At the MACE-MPA-0 (machine-learned potential) level, monoclinic ZnTiWO6 (space group Cm, monoclinic) shows an atomic volume of 12 Å³ per atom.